Computed values

We ran r2SCAN+D4 on Se-site S (site 7 of 7) in rhombohedral Zn4Mg3Se7 (R3m) (substitution level 1/21) and found that its computed width of the largest electronic gap close to EF is 2.149 eV and its computed HOMO-LUMO energy gap ΔEHL is 2.149 eV.
We ran vdW-DF3-opt2 on a neutral Si vacancy (site 1 of 7) in GeSi7 (C2/m) (48-atom cell, Ge-rich) (remark: doubtful: it includes the strain energy of another functional's geometry) and found that its E_form is 3.16 eV.
We ran PET-OMat-S (machine-learned potential) on orthorhombic InAgSbS4 (Imma) and found that its enthalpy of formation is -0.29 eV atom⁻¹.
We ran r²SCAN on triclinic Zr5HfC5 (P-1) and found that its lattice parameter a is 4.696 angstrom, its unit-cell edge length b is 5.750 angstrom and its unit-cell edge length c is 6.660 angstrom.
We ran SevenNet-l3i5 (machine-learned potential) on rhombohedral ReZnF6 (R-3) and found that its enthalpy of formation is -2.16 eV atom⁻¹.
When the (010) surface of Ca4AuSnN2 (Amm2) (7.0 Å film) is calculated with r²SCAN, the vacuum work function is 2.85 eV.
We ran optB86b-vdW on Rh-site Mn in rhombohedral BiRhS2 (R-3m) (Mn doping level: 25%) (remark: doubtful) and found that its total spin magnetic moment of the cell is 3.639 Bohr magnetons.
When tetragonal Ni3Co2 (I4/mmm) is calculated with HSEsol, the computed bandgap is 0.00 eV.